Computed values

clean (110) facet of W, reaction [C5H14NSi]* + Mo(MeCp)(CO)2(NO) → MeCp* + [C5H14NSi]Mo(CO)2(NO)* (Mo(MeCp)(CO)2(NO) = dicarbonyl(methylcyclopentadienyl)(nitrosyl)molybdenum) at a full inhibitor layer of (dimethylamino)trimethylsilane (bound by SiMe3(NMe2) → SiC5H14N* + ½ H2; 2.0 per nm²), cell footprint 1.48 nm², gas pressure set to 10 Pa / transition-state theory on rev-vdW-DF2//r2SCAN+rVV10 (remark: not checked against measurements; from a constrained structure, not a true saddle; the final products' energy is unknown; with estimated vibrations) / log10 of the net rate per site in s⁻¹ at 150 °C, ignoring competing reactions: -40.2 / log10 of the net rate per site in s⁻¹ at 250 °C, ignoring competing reactions: -33.5 / log10 of the net rate per site in s⁻¹ at 350 °C, ignoring competing reactions: -28.9
amorphous SiO2 with 4.1 OH per nm², reaction O-H* + HfCp(NMe2)3 → O-Hf(C5H5)(NMe2)2* + HNMe2 (HfCp(NMe2)3 = (cyclopentadienyl)tris(dimethylamido)hafnium) at a full inhibitor layer of methanesulfonic acid (bound by MeSO3H + OH* → CH3SO3* + H2O; 3.4 per nm²), less one molecule per cell,, 1.45 nm² cell, gas at 10 Pa / transition-state theory on rev-vdW-DF2//r2SCAN+rVV10 (remark: not checked against measurements; a spectator ligand has slipped on or left its metal; an unconfirmed saddle; one patch of a glass that a learned potential made; the slab has a lower form; with estimated vibrations) / log10 of the net rate per site in s⁻¹ at 150 °C, ignoring competing reactions: -6.7 / log10 of the net rate per site in s⁻¹ at 250 °C, ignoring competing reactions: -6.5 / log10 of the net rate per site in s⁻¹ at 350 °C, ignoring competing reactions: -6.4
clean (0001) facet of Ru, reaction [C7H5O]* + Hf(NMe2)4 → NMe2* + [C7H5O]Hf(NMe2)3* (Hf(NMe2)4 = tetrakis(dimethylamido)hafnium) at a full inhibitor layer of benzaldehyde (bound by benzaldehyde → C7H5O* + ½ H2; 2.5 per nm²), less one molecule per cell,, cell footprint 1.57 nm², gas pressure set to 10 Pa / transition-state theory on r2SCAN+rVV10 (remark: not checked against measurements; from a constrained structure, not a true saddle; the product can fall back, so it assumes a further step that takes 1 s; the true top may be higher; with estimated vibrations) / log10 of the net rate per site in s⁻¹ at 150 °C, ignoring competing reactions: 4.1 / log10 of the net rate per site in s⁻¹ at 250 °C, ignoring competing reactions: 0.4 / log10 of the net rate per site in s⁻¹ at 350 °C, ignoring competing reactions: -2.9
amorphous Al2O3 surface with an OH density of 7.2 nm⁻², reaction O-H* + Ru(dmbd)(CO)3 → O-Ru(CO)3(dmbd·H)* (Ru(dmbd)(CO)3 = tricarbonyl(2,3-dimethylbutadiene)ruthenium), cell footprint 1.11 nm², gas pressure set to 10 Pa / transition-state theory on optB88-vdW//r2SCAN+rVV10 (remark: r2SCAN+rVV10 missed its lab check on sticking probabilities; a lower path may exist; one patch of a glass that a learned potential made; the product can fall back, so it assumes a further step that takes 1 s; the slab has a lower form; with estimated vibrations) / log10 of the net rate per site in s⁻¹ at 150 °C, ignoring competing reactions: -8.9 / log10 of the net rate per site in s⁻¹ at 250 °C, ignoring competing reactions: -10.0 / log10 of the net rate per site in s⁻¹ at 350 °C, ignoring competing reactions: -10.7 / log10 of the net rate per site in s⁻¹ at 450 °C, ignoring competing reactions: -11.3
amorphous Si3N4 film surface with NH2 and NH site densities of 4.3 and 4.3 nm⁻², respectively, reaction Ru(tmm)(CO)3 → Ru(tmm)(CO)2* + CO (Ru(tmm)(CO)3 = tricarbonyl(trimethylenemethane)ruthenium) at a full inhibitor layer of 1,2,4-triazole (bound by triazole + NH2* → C2H2N3* + NH3; 3.4 per nm²), less one molecule per cell,, cell footprint 1.16 nm², gas pressure set to 10 Pa / transition-state theory on HSE06-D3(BJ)//r2SCAN+rVV10 (remark: not checked against measurements; its edge-sharing tetrahedra may be unusually reactive; one patch of a glass that a learned potential made; the slab has a lower form; with estimated vibrations) / log10 of the net rate per site in s⁻¹ at 150 °C, ignoring competing reactions: -15.4 / log10 of the net rate per site in s⁻¹ at 250 °C, ignoring competing reactions: -12.5 / log10 of the net rate per site in s⁻¹ at 350 °C, ignoring competing reactions: -10.5
amorphous HfO2 with 6.7 OH per nm², reaction O-H* + Hf(OtBu)4 → O-Hf(OtBu)3* + tBuOH (Hf(OtBu)4 = tetrakis(tert-butoxo)hafnium) at a full inhibitor layer of bis(dimethylamino)dimethylsilane (bound by SiMe2(NMe2)2 + H* → SiC4H12N* + C2H7N; 1.7 per nm²), less one molecule per cell,, 1.19 nm² cell, gas at 10 Pa / transition-state theory on rev-vdW-DF2//r2SCAN+rVV10 (remark: not checked against measurements; crowded by its periodic images; one patch of a glass that a learned potential made; with estimated vibrations) / log10 of the net rate per site in s⁻¹ at 150 °C, ignoring competing reactions: -0.1 / log10 of the net rate per site in s⁻¹ at 250 °C, ignoring competing reactions: -1.5 / log10 of the net rate per site in s⁻¹ at 350 °C, ignoring competing reactions: -2.5